First-principles data

Task: estimate the DFT-r2SCAN result for Nd4N2Se3 (C2/c).
Answer: m_e* (24° from [10−1]) 0.57 m0, m_e* (13° from [101]) 0.73 m0 and electron effective mass along b 3.0 m0

Q: What does r2SCAN+U+rVV10 give for Fe2PoCl8 (C2/m)?
A: The m_e* (14° from a*) is 1.0 m0, the electron effective mass m_e* at 14° from c is 2.1 m0 and the electron effective mass along b is 2.8 m0.